DFT results

an extra O atom in amorphous Zr41Si11N48 (in one cell, at the highest saddle of the easiest endless path, with nearby atoms Zr 2.01, Zr 2.04, Zr 2.14 Å away) was studied in r²SCAN (remark: a learned potential made the glass), where its imaginary vibrational frequency of O in the fixed host (lowest of three modes) equals 206 cm⁻¹, its vibrational frequency of O in the fixed host (middle of three modes) equals 452 cm⁻¹ and its vibrational frequency of O in the fixed host (highest of three modes) equals 640 cm⁻¹.